First-principles data

mBJ gives monoclinic H6InGaN2F6 in Cm (-2% biaxial strain parallel to (001)) a mean electron effective mass of 0.70 m_e.
hybrid DFT (HSE06) gives Y4Hf3Zr3O18 in Cm (remark: doubtful) a mean electron effective mass of 0.91 m_e.